three-step thermal ALD of ruthenium on the Ru(0001) surface with a Ru(C6H6)(1,3-CHD)–O3–H2 pulse sequence, doses: 10 Pa for 2 s then 100 Pa for 10 s then 100 Pa for 10 s, with 5 s purges, chd: 1,3-cyclohexadiene by a mean-field microkinetic model on r2SCAN+rVV10//rev-vdW-DF2 (worse than guessing on published processes) (remark: this model missed its lab check; depends on steps whose barriers are unknown; the model has no sink for the precursor's carbon, so any that stays limits growth; unlimited, CVD-like growth from an endless supply of gas, with solid C favoured) → net areal density of Ru atoms added per cycle at 200 °C 1500 atoms/nm²
thermal ALD of RuSi on Ru/Si-terminated CsCl-type RuSi(110) from Ru(C6H6)(chd), then SiH4, then H2, doses: 10 Pa for 2 s then 100 Pa for 10 s then 100 Pa for 10 s, with 5 s purges, chd: 1,3-cyclohexadiene by a mean-field microkinetic model on RPBE//rev-vdW-DF2 (worse than guessing on published processes) (remark: this model missed its lab check; growth from the precursor alone may be false; the model has no sink for the precursor's carbon, so any that stays limits growth; no growth of RuSi; that may be false, as this functional puts deposition too far uphill) → net areal density of Ru atoms added per cycle at 400 °C 0.00 atoms/nm², net areal density of Si atoms added per cycle at 400 °C 0.00 atoms/nm²